DFT results

- CoNiSi (No. 62): vdW-DF-cx density of states within about 0.4 eV of the Fermi level 0.788 states/eV per atom
- Y3Cu2 (Cmmm), (110) surface, 12.7 Å film: PBEsol calculated band gap 0.00 eV
- HgCdSeTe (No. 160), Te_Hg (q = 0) defect, supercell of 28 atoms: PBEsol calculated gap between filled and empty levels 0.147 eV
- Ta5Cu (No. 12), (110) surface plane, 12.8 Å thick film: HSE06 work function 3.84 eV
- double perovskite Ba2MgTeO6, Sc_Ba defect, on 1 of 8 sublattice sites: PBEsol substitution energy 1.61 eV
- InSn3Bi (No. 11), (010) surface plane, 6.0 Å thick film: r2SCAN density of states within about 0.2 eV of the Fermi level 0.400 states/eV per atom
- Ga2SeS, I_Se defect in a sheet, on 1 of 8 sublattice sites: LDA (remark: doubtful) electron affinity 4.34 eV
- LaAg2Zn (No. 166), Zn_La (q = 0) defect, supercell of 32 atoms: PBEsol density of states within about 0.4 eV of the Fermi level 0.586 states/eV per atom
- Al5NP4 (No. 82), V_P (q = 0) defect, 30-atom cell, μi = μi(pure element): TPSS (remark: doubtful: it includes the strain energy of another functional's geometry) defect formation energy 3.79 eV
- CaGeO3 wollastonite (P-1), Sr substituting for Ca (site 3 of 3), 1 in 6: HSE06 calculated widest gap near the Fermi level 5.404 eV, calculated gap between filled and empty levels 5.404 eV
- Zr3VTe8 (No. 166), ultrathin sheet, 2 layers thick: HSE06+D3(BJ) net moment 0.15 μB per atom
- InGa3Al2As6 (No. 1), Sn_In defect, on 1 of 4 sublattice sites: r²SCAN+D3(BJ) (remark: doubtful) substitution energy 1.24 eV